Calculations on Sc2Hf5Ir3 [P4/mbm] with r²SCAN yield an energy of formation of -0.70 eV/atom. With PBEsol, at 300 K with vibrations, we obtain for Hf3Nb2Ge3C [P63/mcm] a volume at 300 K with vibrations by PBEsol of 15.96 Å³ per atom. With r²SCAN, from the optical spectrum, we obtain for Mg6PdAl2 [P-62m] a plasma energy of the free electrons of 5.03 eV. Calculations on SbSeS [P3m1] with linear response in PBEsol yield an electron-phonon coupling λ of 1.28. With r²SCAN+rVV10, we obtain for InHfBr3F2 [Cm] a volume of 26.6 Å³/atom. With GGA-PBE, we obtain for MgRh6P4 [P-6m2] a net moment of 0.00 μB/atom. With GGA-PBEsol, we obtain for YNbGeH [I4/mmm] a phonon-limited resistivity at 300 K along the best direction of 13.61 μΩ cm, a ratio of the highest to the lowest resistivity by direction of 4.62, a phonon-limited resistivity at 77 K by Ziman's formula of 2.41 μΩ cm, a rise of the phonon-limited resistivity with temperature at 300 K of 0.38 % per K, a Drude lifetime of the electrons at 300 K of 14.6 fs and a plasma energy in PBEsol of 4.27 eV. With r²SCAN, we obtain for Li2PtSi2 [I41/amd] a density of 6.09 g/cm³, an energy above competing phases of 56 meV/atom, a cohesive energy of 4.18 eV/atom and a states at Fermi level of 0.28 per eV per atom.